Calculations on substitutional fluorine on the oxygen site adjacent to substitutional tin on the hafnium site in m-hafnium dioxide (charge 0, spin 1/2, on the O site with 3 Hf at a mean 2.08 Å, about C1 symmetry, nucleus: O with 3 Hf at 2.13 to 2.21 Å and 1 Sn at 2.21 Å, 2.21 Å from the atom with the most spin) with DD-PBE0 on HSE06 geometries (remark: this charge is never the stable one) yield an isotropic ¹⁷O hyperfine coupling a of -93.5 MHz, an axial ¹⁷O hyperfine coupling b (A∥ = a + 2b) of -13.0 MHz, a quadrupole coupling eQVzz/h of ¹⁷O of -1.23 MHz and a net spin on the atom (in its Voronoi cell) of 0.092 electrons.